Computed values

According to DFT-r2SCAN, Co2PtCu in P-3m1 has a heat of formation of -0.11 eV/atom. According to DFT (LDA), trigonal cesium barium hydride Cs3BaH5 in No. 164 has a calculated minimum direct energy gap of 0.99 eV.